{"compound": "sapphire (Al2O3)", "system": "zirconium–fluorine defect pair (Zr_Al–F_O), q = +1, S = 1/2, approximately C1 symmetry", "method": "PBEsol on HSE06 geometries", "total aluminum spin population [electrons]": 0.07, "total fluorine spin population [electrons]": 0.08, "total oxygen spin population [electrons]": 0.21, "total zirconium spin population [electrons]": 0.63}
{"compound": "AlN", "system": "yttrium–carbon defect pair (Y_Al–C_N), S = 1/2 center, net charge 0, symmetry ~C3v", "method": "HSE06", "total aluminum spin population [electrons]": 0.04, "total carbon spin population [electrons]": 0.70, "total nitrogen spin population [electrons]": 0.16, "total yttrium spin population [electrons]": 0.10}
{"compound": "monoclinic ZrO2", "space_group": "P21/c, monoclinic", "system": "nitrogen–aluminum defect pair (N_O–Al_Zr), -1 charge state, spin-1/2, at the O site with 3 Zr neighbors at an average distance of 2.09 Å, near-C1 symmetry", "method": "DD-PBE0 on HSE06 geometries", "remark": "this charge is never the stable one", "total aluminum spin population [electrons]": 0.00, "total nitrogen spin population [electrons]": 0.88, "total oxygen spin population [electrons]": 0.13, "total zirconium spin population [electrons]": 0.00}
{"compound": "monoclinic HfO2", "system": "copper–aluminum defect pair (Cu_i–Al_Hf), q = +3, S = 1/2, approximately C1 symmetry", "method": "PBEsol on HSE06 geometries", "total aluminum spin population [electrons]": 0.00, "total copper spin population [electrons]": 0.00, "total hafnium spin population [electrons]": -0.02, "total oxygen spin population [electrons]": 1.02}